First-principles data

harmonic transition-state theory on r²SCAN+rVV10//rev-vdW-DF2 gives O–P bond cleavage in adsorbed PO, leaving O* and P*, on θ-CuAl2(001) with Al termination (remark: the same calculation in rev-vdW-DF2 missed its lab check on barriers; the surface itself rearranges) a log10(k_f/s⁻¹) at 200 °C of 6.7, a log10(k_f/s⁻¹) at 300 °C of 7.8, a log10(k_f/s⁻¹) at 400 °C of 8.6 and a log10(k_rev/s⁻¹) at 300 °C, per site at unit coverages of -8.6.
r²SCAN+rVV10 predicts that a surface Ru atom (bonded to 9 Ru, and to N of the adsorbate; 0.1 Å above the adsorbate-free surface's top heavy atom; one of 4 alike) beside reacted Sn(NMe2)4 (split into C6H18N3Sn (on Ru) and C2H6N (on Ru)) on adsorbate-free Ru (0001) facet (θ = 0.99 nm⁻²) (remark: other products may be lower) has a shortest Ru–Ru bond length of 2.60 Å, a maximum Ru–Ru bond length of 2.87 Å and a ruthenium–nitrogen bond distance to the adsorbate of 2.24 Å.
optB88-vdW//rev-vdW-DF2 gives CHNH(ads) → CH(ads) + NH(ads) on mixed-terminated (Ni/Si) NiSi(111) (remark: not checked against measurements) a reaction energy at infinite separation of the adsorbed species of -0.42 eV.
PBEsol ΔSCF on r²SCAN geometries gives a defect pair of silicon-site arsenic and the oxygen self-interstitial in quartz (SiO2) (P3221, no. 154) (charge -1, atom: O with 1 Si at 1.70 Å and 1 As at 1.79 Å, part of the defect) (remark: such values missed their lab check) an O 1s core-level binding energy shift from the defect-free crystal of -2.40 eV.
r²SCAN+rVV10 gives a polar o-phase (Pca21) ZrO2 (110) film with 8 layers of metal ions and vacuum on both sides (polar along c, peroxide formed by adding 1 O to each face of the 37 Å² cell) (remark: not checked against measurements) an avg. bond length (cation layer no. 1 from the surface, top/bottom avg.) of 2.102 Å, an avg. bond length (cation layer no. 2 from the surface, top/bottom avg.) of 2.154 Å, an avg. bond length (cation layer no. 3 from the surface, top/bottom avg.) of 2.150 Å and an avg. bond length (cation layer no. 4 from the surface, top/bottom avg.) of 2.141 Å.
scalar-relativistic CCSD(T) predicts that an isolated neutral Ni–Re atom pair (lowest-energy state found, zero impact parameter, as a function of c.m. collision energy) (remark: not checked against measurements; lacks spin-orbit coupling, which matters here) has a minimum interatomic separation R_min in a collision at 10 eV of 1.515 Å and a minimum interatomic separation R_min in a collision at 30 eV of 1.306 Å.
rev-vdW-DF2 predicts that a cluster of 3 tungsten atoms on an octahedrally coordinated (1T) SnS2 monolayer (lowest-energy isomer located, incl. any surface reaction) (remark: the same calculation in r2SCAN+rVV10 missed its lab check; it reacts with the surface, and a lower structure may well be missing) has an energy gain per atom on clustering of isolated adatoms (positive if clustering is favorable) of 0.72 eV, a formation energy per atom with respect to bulk metal of 0.61 eV and an energy released per atom on forming the adsorbed cluster from free gas-phase atoms (positive if exothermic) of 8.12 eV.
r2SCAN meta-GGA predicts that a defect pair of oxygen-site fluorine and lanthanum-site silicon in A-La2O3 (lowest formation energy configuration for each q) (remark: not checked against measurements) has a P_min (q = +2, E_F at VBM), lowest principal value of the elastic dipole tensor P_ij (P > 0 for expansion) of -12.6 eV, an intermediate principal value of the force dipole tensor (elastic dipole, positive for dilation of the crystal) in the +2 charge state, E_F at the valence band top of -9.8 eV and an elastic dipole tensor, max. principal value (q = +2, E_F at VBM, > 0 for expansion) of 5.8 eV.
ωB97M-V/C-PCM//B3LYP-D4 predicts that the aqueous cleavage of the Si-N bond of SiH(OH)2-NHSiH3 (a cluster model of silicon nitride) by F⁻ (3 further explicit waters, etchant at 1 mol/L, associative path) (remark: this method missed its lab check; in ωB97M-V/SMD it lies below a neighboring minimum, so is no barrier from that side) has a Gibbs free energy of TS3 (Si-N bond cleavage and H transfer) relative to the separated reactants at 25 °C of 42.0 kJ/mol.
optB88-vdW on rev-vdW-DF2 geometries gives an ordered monolayer of the amine C4H11N (R-NH2 → RNH2*, R = butyl) on Co(0001) (clean surface) (molecular coverage 3.81 nm⁻², 1 per periodic cell) (remark: this kind of calculation missed its lab check; such changes were mostly too negative; noisy by about 0.05 eV) a work-function modification Δϕ due to the coating of -2.56 eV.
LAK + Landauer transport gives the Σ53 (6-41)[11-2] symmetric tilt grain boundary in fcc Cu (remark: the same calculation in r2SCAN missed its lab check; may depend on the cell's size) a resistance–area product (RA) of 0.0994 fΩ m², an average probability of electron reflection of 10.3 % and a ballistic Landauer conductance per unit area of 1.038 ×10¹⁵ S/m².
RPBE//rev-vdW-DF2 predicts that splitting of SiCl(CH3)2* into co-products SiClCH3* and CH3* on the (111) face of nickel has an energy barrier for the surface reaction from the adsorbed initial state of 0.72 eV.
HSE06//r²SCAN+rVV10 predicts that the removal of one surface atom as GaF3(g) on reconstructed clean β-Ga2O3(010) surface after adsorption of 5.1 HF molecules per nm² (1.37 nm² surface cell) (remark: not checked against measurements; a rebuilt layer, which a real surface needn't reach; an upper bound) has a minimum removal energy over the sites sampled, any ligands coming from the surface of 4.24 eV.
DFT-LDA predicts that defective CaTiO3 in the perovskite structure with 1 O vacancy and 2 Ti-site Sc per 8 f.u. (lowest-energy configuration found, zero stress, space group P1, pseudocubic axes a ≤ b ≤ c, single-domain response at 0 K and constant strain) (remark: the same calculation in r2SCAN+rVV10 missed its lab check; the cell is polar, so this may be a frozen ferroelectric's response; r2SCAN+rVV10 overestimates undoped CaTiO3's permittivity) has an average static dielectric constant of 55.3, a static κ along the a axis of 79.0, a static relative permittivity along the b axis of 53.4 and a static dielectric constant along c of 33.6.
r²SCAN ΔSCF on r²SCAN+rVV10 geometries gives an O atom (bonded to Mo, and to Rh of the surface; one of 2 alike) of intact adsorbed MoO2Cl2 on adsorbate-free Rh (111) facet (θ = 1.01 nm⁻²) (remark: its lab check passed, but had no case like this; at best metastable, as a reacted form is lower) an O 1s BE (vs. E_F, one-point calibration to experiment) of 529.93 eV.
r²SCAN+rVV10//rev-vdW-DF2 predicts that the reaction AlBr3* → AlBr2* + Br* on Mo(110) (remark: the same calculation in rev-vdW-DF2 missed its lab check; the barrier may be too low, as DFT didn't follow the whole path; no saddle, as the path falls straight to the products; a reactant or product has no intact minimum) has a peak energy of the proposed reaction pathway with respect to the gaseous reactant of -3.16 eV.